Computed values

pristine Cu(111) compared to a-SiO₂ with a surface OH density of 4.1 per nm², initial uptake of trichloro(cyclopentadienyl)hafnium after the inhibitor (dimethylamino)trimethylsilane (100 Pa; a full layer wherever it stays), at 10 Pa precursor
functional: transition-state theory on optB88-vdW//r2SCAN+rVV10 (no better than guessing on published processes)
remark: r2SCAN+rVV10 missed its lab check on sticking probabilities; first steps on ideal surfaces, not a film's selectivity; one patch of a glass that a learned potential made; the limits are for a further step that takes 1 s or no time; the slab has a lower form; this approach missed its lab check on selectivity; uptake on SiO2 may be too high
lower bound on the uptake rate on Cu(111) relative to that on SiO₂ at 150 °C, as log10: 11.7
lower bound on the uptake rate on Cu(111) relative to that on SiO₂ at 250 °C, as log10: 7.3
maximum log10 ratio of uptake rates, Cu(111) over SiO₂, at 150 °C (upper bound): 20.6
maximum log10 ratio of uptake rates, Cu(111) over SiO₂, at 250 °C (upper bound): 17.7